DFT results

reaction Rh(MeCp)* → Rh(cyclo[C(CH2)CHCHCHCH])* + H* on Rh(211) by RPBE//rev-vdW-DF2 -> forward barrier Ea,fwd, referenced to the adsorbed reactant 0.66 eV
W_Hf defect in a free-standing 1T-HfSe2 monolayer by dielectric-dependent range-separated hybrid r2SCAN (remark: a charge is only barely stable; such values missed their lab check) -> (+1/+2) level relative to the valence band maximum 0.06 eV, (+1/+2) level's depth below the conduction band minimum 1.99 eV, Fermi-level position of the +2/+1 charge-state transition, with the vacuum level as zero -6.43 eV